Q: What does r2SCAN give for V<sub>4</sub>Ru<sub>3</sub>Ir (space group Pmmm, No. 47)?
A: The Curie temperature is 575 K, the mean field temperature is 681 K, the Curie Weiss temperature is 680 K and the magnon bandwidth is 703 meV.

Task: estimate the r2SCAN result for Li<sub>2</sub>Ac<sub>3</sub>OsO<sub>9</sub> (space group P-3m1, No. 164).
Answer: Curie temperature 169 K, mean field temperature 255 K, Curie Weiss temperature 255 K and magnon bandwidth 208 meV

Q: What does r2SCAN+U give for CrV2O5 (space group Cc)?
A: The Curie temperature is 122 K, the mean field temperature is 230 K, the Curie Weiss temperature is 153 K, the magnon bandwidth is 177 meV, the spin wave stiffness is 35 meV Å² and the exchange stiffness is 1.0 pJ/m.

Task: estimate the r2SCAN+U result for Fe<sub>3</sub>O<sub>2</sub>F<sub>4</sub> (space group P1, No. 1).
Answer: Curie temperature 242 K, mean field temperature 534 K, Curie Weiss temperature -671 K and magnon bandwidth 79 meV

Q: What does r2SCAN give for VCrGa (space group I4mm, No. 107) (remark: may be wrong, to judge by measurements)?
A: The Curie temperature is 2110 K, the mean field temperature is 3090 K, the Curie Weiss temperature is -4760 K and the magnon bandwidth is 911 meV.

Task: estimate the r2SCAN+U result for alpha-VO(TeO<sub>3</sub>).
Answer: Curie temperature 24 K, mean field temperature 61 K, Curie Weiss temperature 61 K, magnon bandwidth 61 meV, spin wave stiffness 45 meV Å² and exchange stiffness 0.24 pJ/m

Q: What does r2SCAN give for SrScIrO<sub>6</sub> (space group P312, No. 149)?
A: The Curie temperature is 147 K, the mean field temperature is 200 K, the Curie Weiss temperature is 200 K and the magnon bandwidth is 92 meV.

Task: estimate the r2SCAN result for Sr2Ag2RuO6 (space group C2/m).
Answer: Curie temperature 34 K, mean field temperature 46 K, Curie Weiss temperature 46 K and magnon bandwidth 19 meV